Ba$_3$Sr$_3$AsP$_2$Br$_3$ in #8
functional: optB88-vdW
remark: doubtful: it includes the strain energy of another functional's geometry
energy relative to the composition-weighted average of BaSrPBr and BaSrAsBr in their R3m forms: 0.598 meV per atom